formula  symmetry  system  theory  lattice thermal conductivity along the a axis within a single 100 nm grain [W/(m K)]  κL ∥ b (within one 100 nm grain) [W/(m K)]  single-grain lattice thermal conductivity κl (c axis, 100 nm grain) [W/(m K)]
Pr2Te4O11  C2/c  at 300 K  r²SCAN  2.0  1.4  1.4
trithorium tetranitride  R-3m  at 300 K  r²SCAN  4.2  4.2  2.8
La2SnO2S3  Pnma  at 300 K  r²SCAN  2.0  0.85  1.8
olivine-type NaLuSiO4  -  at 300 K  r²SCAN  3.0  4.8  3.6
SrBiO2Br  Cmcm  at 600 K  r²SCAN  1.6  0.44  2.5
anhydrite III (anhydrous calcium sulfate)  P6222  at 300 K  r²SCAN  1.9  1.9  2.8
Rb6OTe2  P-3m1  at 300 K  r2SCAN+rVV10  0.58  0.58  0.48
CaNi3(CO3)4  R32  at 300 K  r2SCAN+U  2.4  2.4  2.8
barium lanthanum selenide BaLa2Se4  Cmcm  at 600 K  r2SCAN+rVV10  0.76  0.61  0.55
chromium niobium fluoride CrNbF6  P-1  at 300 K  r2SCAN+U  2.5  1.9  3.4
MgIn2GeN4  I-42m  at 600 K  r²SCAN  13  13  11
silver scandium titanium sulfide Ag2Sc2TiS6  P-31m  at 300 K  r²SCAN  1.3  1.3  0.50